Relaxed structures from a DFT study of the aqueous cleavage of the Si-N bond of Si(NH2)(OH)2-N(SiH3)2 (a cluster model of silicon nitride) by HF with H3O⁺; 3 further explicit waters, its parts already together

They can include metastable forms and fragments. Learned potentials proposed many of the starting structures.

The reactants' complex (1 F, 20 H, 2 N, 6 O and 3 Si atoms, charge +1, singlet), relaxed in B3LYP-D4 in a continuum of water:
32
pbc="F F F"
N -1.244 1.986 0.045
Si -0.131 0.701 0.758
O -1.021 -0.639 0.781
O 1.187 0.735 -0.162
N 0.196 1.174 2.358
Si -0.408 0.207 3.696
Si 1.205 2.564 2.718
F -2.345 1.229 -2.38
O 1.447 -0.402 -2.535
O -0.985 -2.507 -1.081
O 1.662 -2.975 -1.629
O -1.182 -0.706 -3.109
H -2.054 2.169 0.652
H -0.773 2.891 -0.088
H -1.009 -1.353 0.08
H 1.263 0.348 -1.081
H -1.889 0.17 3.705
H 0.116 -1.178 3.647
H 0.079 0.867 4.932
H 0.562 3.396 3.761
H 2.545 2.148 3.198
H 1.349 3.351 1.47
H -1.633 1.714 -0.887
H 2.162 -0.082 -3.105
H -1.512 -3.302 -0.908
H 1.667 -1.337 -2.3
H -0.057 -2.81 -1.238
H -1.291 -1.419 -2.431
H 1.892 -3.696 -2.238
H 2.244 -3.096 -0.861
H -1.83 0.356 -2.71
H -0.212 -0.505 -3.06
